Simulation summary

L12 Pt$_3$Cr
functional: rev-vdW-DF2
computed band gap: 0.00 eV

SnIn$_3$Au$_2$Ni$_2$ (space group Pmm2)
functional: PBEsol
density of states within about 0.2 eV of the Fermi energy: 0.422 states/eV per atom

S$_2$As$_2$O$_9$ (space group P2$_1$/c), at 1.5 GPa
functional: HSE06+D3(BJ)
remark: doubtful: the result may have an error that comes from the set-up or the analysis
effective mass of electrons: 1.64 m_0

InPt$_2$Cr (space group P4/mmm)
functional: LDA
remark: doubtful: it includes the strain energy of another functional's geometry
formation enthalpy: -0.15 eV per atom

MnCd$_4$Se$_4$Te (space group I$\bar{4}$)
functional: PBEsol
magnetic moment: 0.50 μB per atom

PbCuInS$_3$ (space group Ama2)
functional: PET-OMat-S (machine-learned potential)
formation enthalpy: -0.41 eV per atom

GaRh$_5$P (space group P4/mmm)
functional: HSE06
average volume per atom: 13.7 A^3/atom

cooperite (PtS), +1.5% biaxial strain in the (001) plane, other dimensions held
functional: PET-OMAD-S (machine-learned potential)
lowest zone-center optical phonon frequency (negative if imaginary): 99.08 cm^-1

CdCs$_2$AsH (space group P2$_1$/m)
functional: TASK
optical transition energy (median): 5.542 eV

TiMo3 (space group R-3m), +1.5% biaxial strain in the (11-20) plane
functional: PBEsol
average volume per atom: 15.5 A^3/atom

Sc$_2$SrO$_4$ (space group C2/m)
functional: rev-vdW-DF2
remark: doubtful
hole effective mass (harmonic mean over directions): 3.135 m_0

Cu3AgTiTe4 (space group I222), -2.4% biaxial strain in the (001) plane
functional: HSE06
computed band gap: 1.38 eV

FeMn$_4$ (space group I4/m)
functional: BLYP
density of states within about 0.2 eV of the Fermi energy: 1.550 states/eV per atom
spin polarization near the Fermi level: 42.65 %
maximum atom-resolved spin moment: 2.027 μ_B

gamma-TaNO, +0.75% shear strain between [100] and [010]
functional: CHGNet 0.3.0 (machine-learned potential)
energy relative to the unstrained structure: 0.076 meV atom⁻¹
σ$_{shear}$: 0.245 GPa

Al$_4$NiY$_2$Ge$_2$ (space group I4/mmm), -3.6% biaxial strain in the (110) plane
functional: HSE06
computed band gap: 0.00 eV

MoTiGe (space group Pnma), at 5 GPa
functional: PBEsol
density of states within about 0.4 eV of the Fermi energy: 0.535 states/eV per atom